Task: estimate the DFT-r2SCAN result for SrCu₂Al₂ (I4/mmm).
Answer: average QTAIM atomic volume of Sr 18.5 Å3, average QTAIM atomic volume of Cu 25.3 Å3 and average QTAIM atomic volume of Al 13.3 Å3

Task: estimate the r2SCAN+rVV10 result for La₈Sb₃PTe₄ (R3̄m).
Answer: average QTAIM atomic volume of La 24.4 Å3, average QTAIM atomic volume of Sb 43.2 Å3, average QTAIM atomic volume of P 35.4 Å3 and average QTAIM atomic volume of Te 43.7 Å3

Q: What does r2SCAN+rVV10 give for SrLaBi (I4/mmm)?
A: The average QTAIM atomic volume of Sr is 22.8 Å3, the average QTAIM atomic volume of La is 31.6 Å3 and the average QTAIM atomic volume of Bi is 53.8 Å3.

Task: estimate the r2SCAN+rVV10 result for MnCPH₆Cl₃ (P1).
Answer: average QTAIM atomic volume of Mn 11.0 Å3, average QTAIM atomic volume of C 13.4 Å3, average QTAIM atomic volume of P 8.3 Å3, average QTAIM atomic volume of H 7.5 Å3 and average QTAIM atomic volume of Cl 30.4 Å3